Calculated properties

1. amorphous Ga2O3, Ga atom (bonded to 6 O at 1.84 to 2.18 Å), defect-free, quenched sample 7: HSE06 on r2SCAN geometries (remark: such values missed their lab check; a learned potential made the glass) NQCC C_Q for Ga-71 -23.3 MHz
2. amorphous ternary oxide containing gallium and zinc in a mole ratio of 1 to 1, Ga atom (bonded to 4 O; 3.83 Å from the defect) at an O vacancy holding one H (charge +1; as H on metal; the missing O was bonded to 2 Ga and 1 Zn; nearest metals Ga at 1.8 Å, Ga at 1.9 Å, Zn at 2.6 Å, Zn at 2.9 Å and Ga at 3.3 Å): LAK on r2SCAN geometries (remark: such values missed their lab check; a learned potential made the glass) NQCC C_Q for Ga-71 9.4 MHz
3. amorphous ternary oxide containing gallium and zinc in a mole ratio of 5 to 1, Ga atom (bonded to 6 O; to 5 O without the defect; 3.95 Å from the defect) at interstitial H (charge -1; as a hydroxyl; nearest metals Ga at 2.5 Å, Ga at 2.5 Å, Ga at 2.5 Å, Zn at 2.6 Å and Ga at 3.2 Å): r2SCAN (remark: such values missed their lab check; a learned potential made the glass; metals trap two of the electrons) NQCC C_Q for Ga-71 -19.3 MHz, η_Q 0.70
4. amorphous In-Ga oxide (In:Ga = 1:5), Ga atom (bonded to 4 O; to 5 O without the defect; 2.24 Å from the defect) at an O vacancy holding one H (charge +1; as H on metal; the missing O was bonded to 3 Ga; nearest metals Ga at 2.0 Å, Ga at 2.1 Å, Ga at 2.2 Å, In at 3.5 Å and In at 3.7 Å): HSE06 on r2SCAN geometries (remark: such values missed their lab check; a learned potential made the glass; the sign means little, as η is near 1) NQCC C_Q for Ga-71 20.4 MHz
5. amorphous ternary oxide containing gallium and zinc in a mole ratio of 2 to 1, Ga atom (bonded to 4 O; 3.46 Å from the defect) at an O vacancy holding one H (charge +1; as H on metal; the missing O was bonded to 3 Ga; nearest metals Ga at 1.8 Å, Ga at 1.9 Å, Ga at 2.9 Å, Ga at 3.5 Å and Zn at 3.5 Å): HSE06 on r2SCAN geometries (remark: such values missed their lab check; a learned potential made the glass; the sign means little, as η is near 1) NQCC C_Q for Ga-71 -8.2 MHz
6. amorphous In-Ga-Zn oxide (In:Ga:Zn = 1:4:1), Ga atom (bonded to 5 O at 1.83 to 2.06 Å), defect-free, quenched sample 7: r2SCAN (remark: such values missed their lab check; a learned potential made the glass; the sign means little, as η is near 1) NQCC C_Q for Ga-71 10.4 MHz, η_Q 0.93
7. amorphous mixed oxide of indium, gallium and zinc in the atomic proportions 5:1:6, Ga atom (bonded to 4 O; 2.71 Å from the defect) at interstitial H (charge +1; as a hydroxyl; nearest metals In at 2.5 Å, In at 2.6 Å, In at 2.7 Å, Ga at 2.7 Å and Zn at 3.0 Å): r2SCAN (remark: such values missed their lab check; a learned potential made the glass; the sign means little, as η is near 1) NQCC C_Q for Ga-71 17.1 MHz, η_Q 0.90
8. amorphous In-Ga-Zn oxide (In:Ga:Zn = 10:1:1), Ga atom (bonded to 4 O and 1 H; to 4 O without the defect; 1.97 Å from the defect) at interstitial H (charge -1; as H on metal; nearest metals Zn at 1.9 Å, Ga at 2.0 Å, In at 2.1 Å, In at 3.1 Å and In at 3.1 Å): LAK on r2SCAN geometries (remark: such values missed their lab check; a learned potential made the glass; usually not the lowest form at this charge) NQCC C_Q for Ga-71 -9.6 MHz
9. amorphous mixed oxide of indium, gallium and zinc in the atomic proportions 3:2:1, Ga atom (bonded to 4 O; 3.21 Å from the defect) at an O vacancy holding one H (charge +1; as H on metal; the missing O was bonded to 1 In, 1 Ga and 1 Zn; nearest metals Ga at 1.8 Å, Zn at 1.9 Å, In at 2.3 Å, Ga at 3.2 Å and Ga at 3.5 Å): r2SCAN (remark: such values missed their lab check; a learned potential made the glass; the sign means little, as η is near 1) NQCC C_Q for Ga-71 18.4 MHz, η_Q 0.93
10. amorphous mixed oxide of indium, gallium and zinc in the atomic proportions 2:1:3, Ga atom (neighbours O at 1.82, 1.86 and 1.90 Å; H at 1.55 Å; nearest metal Zn at 3.04 Å; 1.55 Å from the defect) at an O vacancy with one H 2.2 Å away (charge -1; as H on metal; the missing O was bonded to 1 Ga and 2 Zn; the metals nearest to the vacant site are In at 1.6 Å, In at 1.8 Å, Ga at 2.5 Å, Zn at 2.6 Å and Zn at 3.2 Å): HSE06 on r2SCAN geometries (remark: such values missed their lab check; a learned potential made the glass; the structure isn't a minimum in HSE06; metals trap two of the electrons, and in HSE06 such forms are almost never as stable as charge +1; includes a lasting rearrangement of the glass) NQCC C_Q for Ga-71 -17.1 MHz, η_Q 0.63